Calculated properties

crystal & symmetry & system & theory & density of states within about 0.4 eV of the Fermi energy [states/eV per atom] \\
\hline
monoclinic W$_{3}$Mo$_{2}$Si$_{10}$ (tungsten molybdenum silicide) & C2/m & +1% uniaxial deformation along [010] & DFT (PBE) & 0.126 \\